DFT results

## Rh(111) with adsorbed TaF₅ and no other surface species or termination layer, coverage 1.01 per nm², intact
r²SCAN+rVV10 results
shortest bond from adsorbate Ta to surface Rh: 2.65 Å
shortest bond from adsorbate F to surface Rh: 2.19 Å
largest change in Ta-F bond length on adsorption: 0.146 Å